Calculated properties

We ran collision theory for hard spheres 5 Å across on the gas-phase insertion Pt(CH3)2(CO)2 + SiHCl → Pt(SiHClCH3)(CH3)(CO)2 (remark: not checked against measurements; no saddle was found, and the real rate may be far lower; may be far slower at low pressure; a second search found a slower path, over a saddle) and found that its log10 of an upper bound on the rate constant in cm³ molecule⁻¹ s⁻¹ (100 °C, high-pressure limit) is -9.5, its log10 of an upper bound on the rate constant in cm³ molecule⁻¹ s⁻¹ (200 °C, high-pressure limit) is -9.5, its log10 of an upper bound on the rate constant in cm³ molecule⁻¹ s⁻¹ (300 °C, high-pressure limit) is -9.4 and its log10 of an upper bound on the rate constant in cm³ molecule⁻¹ s⁻¹ (400 °C, high-pressure limit) is -9.4.
We ran collision-limit rate theory on ωB97M-V//ωB97X-D3(BJ) on the exchange reaction Ti(CH3)F3(g) + Al(CH3)3(g) → Ti(CH3)2F2(g) + Al(CH3)2F(g) (remark: not checked against measurements; no saddle was found, and the real rate may be far lower) and found that its log10 of an upper bound on the rate constant in cm³ molecule⁻¹ s⁻¹ (100 °C, high-pressure limit) is -9.7, its log10 of an upper bound on the rate constant in cm³ molecule⁻¹ s⁻¹ (200 °C, high-pressure limit) is -9.6, its log10 of an upper bound on the rate constant in cm³ molecule⁻¹ s⁻¹ (300 °C, high-pressure limit) is -9.5 and its log10 of an upper bound on the rate constant in cm³ molecule⁻¹ s⁻¹ (400 °C, high-pressure limit) is -9.5.
We ran collision-limit rate theory on ωB97M-V//ωB97X-D3(BJ) on the exchange reaction WOF4(g) + AlI3(g) → WOF3I(g) + AlFI2(g) (remark: not checked against measurements; no saddle was found, and the real rate may be far lower) and found that its log10 of an upper bound on the rate constant in cm³ molecule⁻¹ s⁻¹ (100 °C, high-pressure limit) is -10.0, its log10 of an upper bound on the rate constant in cm³ molecule⁻¹ s⁻¹ (200 °C, high-pressure limit) is -9.8, its log10 of an upper bound on the rate constant in cm³ molecule⁻¹ s⁻¹ (300 °C, high-pressure limit) is -9.8 and its log10 of an upper bound on the rate constant in cm³ molecule⁻¹ s⁻¹ (400 °C, high-pressure limit) is -9.7.
When the gas-phase ligand exchange Zn(C2H5)2 + Al(N(CH3)2)3 → Zn(N(CH3)2)(C2H5) + Al(N(CH3)2)2(C2H5) is calculated with collision-limit rate theory on PW6B95-D3(BJ)//ωB97X-D3(BJ) (remark: not checked against measurements; no saddle was found, and the real rate may be far lower; the pair may be trapped as a complex), the log10 of an upper bound on the rate constant in cm³ molecule⁻¹ s⁻¹ (100 °C, high-pressure limit) is -15.3, the log10 of an upper bound on the rate constant in cm³ molecule⁻¹ s⁻¹ (200 °C, high-pressure limit) is -13.7, the log10 of an upper bound on the rate constant in cm³ molecule⁻¹ s⁻¹ (300 °C, high-pressure limit) is -12.8 and the log10 of an upper bound on the rate constant in cm³ molecule⁻¹ s⁻¹ (400 °C, high-pressure limit) is -12.1.